Compound, Symmetry, Theory, Result
AuGeTe4, C2/m, r2SCAN+rVV10, unscreened Drude ħω_p 6.67 eV; minimum unscreened plasma energy over polarizations 4.76 eV; lowest plasmon energy ħω_pl 16.65 eV; localized surface plasmon resonance quality factor −ε_1/ε_2 at 633 nm 1.6; fraction of incident sunlight absorbed by an opaque specimen 20 %; daylight transmittance of a 10 nm film 24 %
PtGa3, Cmcm, r2SCAN, unscreened Drude ħω_p 5.35 eV; minimum unscreened plasma energy over polarizations 4.70 eV; lowest plasmon energy ħω_pl 15.96 eV; fraction of incident sunlight absorbed by an opaque specimen 38 %; daylight transmittance of a 10 nm film 14 %; hyperbolic spectral bandwidth Δ(ħω) 0.00 eV
ScMg2Rh3, P-3m1, r2SCAN, unscreened Drude ħω_p 6.02 eV; minimum unscreened plasma energy over polarizations 5.87 eV; lowest plasmon energy ħω_pl 13.12 eV; localized surface plasmon resonance quality factor −ε_1/ε_2 at 633 nm 0.24; fraction of incident sunlight absorbed by an opaque specimen 38 %; daylight transmittance of a 10 nm film 30 %
VNi2Ir2, C2/m, r2SCAN, unscreened Drude ħω_p 4.35 eV; minimum unscreened plasma energy over polarizations 4.09 eV; localized surface plasmon resonance quality factor −ε_1/ε_2 at 633 nm 0.03; fraction of incident sunlight absorbed by an opaque specimen 31 %; daylight transmittance of a 10 nm film 9 %; hyperbolic spectral bandwidth Δ(ħω) 0.00 eV
CaScZn4, Pmmm, r2SCAN, unscreened Drude ħω_p 4.83 eV; minimum unscreened plasma energy over polarizations 3.75 eV; lowest plasmon energy ħω_pl 12.35 eV; localized surface plasmon resonance quality factor −ε_1/ε_2 at 633 nm 0.67; fraction of incident sunlight absorbed by an opaque specimen 35 %; daylight transmittance of a 10 nm film 38 %
W2Ir3B5, Imm2, r2SCAN, unscreened Drude ħω_p 4.16 eV; minimum unscreened plasma energy over polarizations 3.43 eV; fraction of incident sunlight absorbed by an opaque specimen 44 %; daylight transmittance of a 10 nm film 20 %; hyperbolic spectral bandwidth Δ(ħω) 0.00 eV; average interband dielectric loss factor ε″ over the 800–2500 nm band 33
Ba2Ag4Sn3Sb, P-4m2, r2SCAN, unscreened Drude ħω_p 4.04 eV; minimum unscreened plasma energy over polarizations 2.72 eV; lowest plasmon energy ħω_pl 10.79 eV; localized surface plasmon resonance quality factor −ε_1/ε_2 at 633 nm 0.38; fraction of incident sunlight absorbed by an opaque specimen 41 %; daylight transmittance of a 10 nm film 45 %
CaNbO3, Pnma, r2SCAN, unscreened Drude ħω_p 4.05 eV; minimum unscreened plasma energy over polarizations 3.87 eV; lowest plasmon energy ħω_pl 2.09 eV; transparency window width above the plasmon energy 2.73 eV; localized surface plasmon resonance quality factor −ε_1/ε_2 at 633 nm 1.0; fraction of incident sunlight absorbed by an opaque specimen 48 %
Nb12Zn3Sn, Pmmm, r2SCAN, unscreened Drude ħω_p 3.17 eV; minimum unscreened plasma energy over polarizations 2.79 eV; lowest plasmon energy ħω_pl 19.06 eV; localized surface plasmon resonance quality factor −ε_1/ε_2 at 633 nm 0.23; fraction of incident sunlight absorbed by an opaque specimen 35 %; daylight transmittance of a 10 nm film 19 %
SrCu4Al2, I4/mcm, r2SCAN, unscreened Drude ħω_p 5.14 eV; minimum unscreened plasma energy over polarizations 4.63 eV; lowest plasmon energy ħω_pl 2.03 eV; transparency window width above the plasmon energy 0.00 eV; localized surface plasmon resonance quality factor −ε_1/ε_2 at 633 nm 0.61; fraction of incident sunlight absorbed by an opaque specimen 34 %
Ir2Al9, P21/c, r2SCAN, unscreened Drude ħω_p 3.13 eV; minimum unscreened plasma energy over polarizations 2.43 eV; lowest plasmon energy ħω_pl 18.66 eV; fraction of incident sunlight absorbed by an opaque specimen 43 %; daylight transmittance of a 10 nm film 17 %; hyperbolic spectral bandwidth Δ(ħω) 0.00 eV
Pr2Re3B6, C2/c, r2SCAN, unscreened Drude ħω_p 2.30 eV; minimum unscreened plasma energy over polarizations 1.86 eV; lowest plasmon energy ħω_pl 18.13 eV; fraction of incident sunlight absorbed by an opaque specimen 50 %; daylight transmittance of a 10 nm film 23 %; hyperbolic spectral bandwidth Δ(ħω) 0.00 eV
BaRhSb, P21/c, r2SCAN+rVV10, unscreened Drude ħω_p 1.60 eV; minimum unscreened plasma energy over polarizations 1.38 eV; lowest plasmon energy ħω_pl 11.59 eV; fraction of incident sunlight absorbed by an opaque specimen 53 %; daylight transmittance of a 10 nm film 35 %; hyperbolic spectral bandwidth Δ(ħω) 0.00 eV
ThCr2Si2-type SrCo2Si2, -, r2SCAN, unscreened Drude ħω_p 3.69 eV; minimum unscreened plasma energy over polarizations 3.35 eV; lowest plasmon energy ħω_pl 15.49 eV; fraction of incident sunlight absorbed by an opaque specimen 51 %; daylight transmittance of a 10 nm film 34 %; hyperbolic spectral bandwidth Δ(ħω) 0.00 eV
Zr2FeRh, P4/mmm, r2SCAN, unscreened Drude ħω_p 4.54 eV; minimum unscreened plasma energy over polarizations 4.20 eV; lowest plasmon energy ħω_pl 12.39 eV; fraction of incident sunlight absorbed by an opaque specimen 42 %; daylight transmittance of a 10 nm film 25 %; hyperbolic spectral bandwidth Δ(ħω) 0.00 eV
Rh2Pt4Sb, C2/m, r2SCAN, unscreened Drude ħω_p 3.43 eV; minimum unscreened plasma energy over polarizations 2.52 eV; lowest plasmon energy ħω_pl 23.90 eV; localized surface plasmon resonance quality factor −ε_1/ε_2 at 633 nm 0.47; fraction of incident sunlight absorbed by an opaque specimen 29 %; daylight transmittance of a 10 nm film 17 %
Sc2InN, P63/mmc, r2SCAN, unscreened Drude ħω_p 4.33 eV; minimum unscreened plasma energy over polarizations 2.15 eV; lowest plasmon energy ħω_pl 12.96 eV; fraction of incident sunlight absorbed by an opaque specimen 48 %; daylight transmittance of a 10 nm film 35 %; hyperbolic spectral bandwidth Δ(ħω) 0.11 eV
BaAg3Al2, Cmcm, r2SCAN, unscreened Drude ħω_p 3.40 eV; minimum unscreened plasma energy over polarizations 2.96 eV; lowest plasmon energy ħω_pl 8.28 eV; localized surface plasmon resonance quality factor −ε_1/ε_2 at 633 nm 0.37; fraction of incident sunlight absorbed by an opaque specimen 41 %; daylight transmittance of a 10 nm film 30 %
ScCo, Pm-3m, r2SCAN, unscreened Drude ħω_p 3.50 eV; lowest plasmon energy ħω_pl 13.72 eV; fraction of incident sunlight absorbed by an opaque specimen 48 %; daylight transmittance of a 10 nm film 24 %; average interband dielectric loss factor ε″ over the 800–2500 nm band 23
Mg2Ti2Ir3, R-3m, r2SCAN, unscreened Drude ħω_p 3.76 eV; minimum unscreened plasma energy over polarizations 2.87 eV; lowest plasmon energy ħω_pl 14.15 eV; fraction of incident sunlight absorbed by an opaque specimen 45 %; daylight transmittance of a 10 nm film 27 %; hyperbolic spectral bandwidth Δ(ħω) 0.00 eV
Sc2Rh5AuB2, P4/mbm, r2SCAN, unscreened Drude ħω_p 3.85 eV; minimum unscreened plasma energy over polarizations 2.29 eV; lowest plasmon energy ħω_pl 19.08 eV; localized surface plasmon resonance quality factor −ε_1/ε_2 at 633 nm 0.04; fraction of incident sunlight absorbed by an opaque specimen 43 %; daylight transmittance of a 10 nm film 20 %
ScTiPd4Al2, P4/mmm, r2SCAN, unscreened Drude ħω_p 4.43 eV; minimum unscreened plasma energy over polarizations 4.35 eV; lowest plasmon energy ħω_pl 12.90 eV; localized surface plasmon resonance quality factor −ε_1/ε_2 at 633 nm 0.18; fraction of incident sunlight absorbed by an opaque specimen 44 %; daylight transmittance of a 10 nm film 36 %
Ni2AuGe4, R-3m, r2SCAN, unscreened Drude ħω_p 5.77 eV; minimum unscreened plasma energy over polarizations 4.15 eV; lowest plasmon energy ħω_pl 17.18 eV; localized surface plasmon resonance quality factor −ε_1/ε_2 at 633 nm 0.13; fraction of incident sunlight absorbed by an opaque specimen 36 %; daylight transmittance of a 10 nm film 18 %
Hf3AuC, Pm-3m, r2SCAN, unscreened Drude ħω_p 3.28 eV; lowest plasmon energy ħω_pl 10.05 eV; fraction of incident sunlight absorbed by an opaque specimen 54 %; daylight transmittance of a 10 nm film 26 %; average interband dielectric loss factor ε″ over the 800–2500 nm band 10
Sc3RuIr2Ge3, Amm2, r2SCAN, unscreened Drude ħω_p 4.52 eV; minimum unscreened plasma energy over polarizations 1.69 eV; lowest plasmon energy ħω_pl 19.37 eV; fraction of incident sunlight absorbed by an opaque specimen 45 %; daylight transmittance of a 10 nm film 32 %; hyperbolic spectral bandwidth Δ(ħω) 0.52 eV
NbNi6Al, P4/mmm, r2SCAN, unscreened Drude ħω_p 2.27 eV; minimum unscreened plasma energy over polarizations 2.03 eV; lowest plasmon energy ħω_pl 16.56 eV; localized surface plasmon resonance quality factor −ε_1/ε_2 at 633 nm 0.26; fraction of incident sunlight absorbed by an opaque specimen 36 %; daylight transmittance of a 10 nm film 15 %
Ba3Zn4Ga2, C2/m, r2SCAN, unscreened Drude ħω_p 3.11 eV; minimum unscreened plasma energy over polarizations 1.79 eV; lowest plasmon energy ħω_pl 9.55 eV; localized surface plasmon resonance quality factor −ε_1/ε_2 at 633 nm 0.91; fraction of incident sunlight absorbed by an opaque specimen 41 %; daylight transmittance of a 10 nm film 53 %
ScPd3Ga2, P6_3/mmc, r2SCAN, unscreened Drude ħω_p 4.84 eV; minimum unscreened plasma energy over polarizations 3.48 eV; lowest plasmon energy ħω_pl 13.20 eV; localized surface plasmon resonance quality factor −ε_1/ε_2 at 633 nm 0.35; fraction of incident sunlight absorbed by an opaque specimen 39 %; daylight transmittance of a 10 nm film 43 %
BaYPd2P2, P-3m1, r2SCAN, unscreened Drude ħω_p 3.72 eV; minimum unscreened plasma energy over polarizations 0.54 eV; lowest plasmon energy ħω_pl 12.85 eV; fraction of incident sunlight absorbed by an opaque specimen 53 %; daylight transmittance of a 10 nm film 35 %; hyperbolic spectral bandwidth Δ(ħω) 0.81 eV
Ta3Te2, I4/mmm, r2SCAN+rVV10, unscreened Drude ħω_p 4.25 eV; minimum unscreened plasma energy over polarizations 1.76 eV; lowest plasmon energy ħω_pl 20.37 eV; fraction of incident sunlight absorbed by an opaque specimen 49 %; daylight transmittance of a 10 nm film 28 %; hyperbolic spectral bandwidth Δ(ħω) 0.27 eV
CaSn5, Immm, r2SCAN, unscreened Drude ħω_p 6.26 eV; minimum unscreened plasma energy over polarizations 4.50 eV; lowest plasmon energy ħω_pl 13.15 eV; localized surface plasmon resonance quality factor −ε_1/ε_2 at 633 nm 1.2; fraction of incident sunlight absorbed by an opaque specimen 22 %; daylight transmittance of a 10 nm film 19 %
BaPd2Si2, Cmcm, r2SCAN, unscreened Drude ħω_p 3.44 eV; minimum unscreened plasma energy over polarizations 3.07 eV; lowest plasmon energy ħω_pl 11.60 eV; localized surface plasmon resonance quality factor −ε_1/ε_2 at 633 nm 0.03; fraction of incident sunlight absorbed by an opaque specimen 52 %; daylight transmittance of a 10 nm film 34 %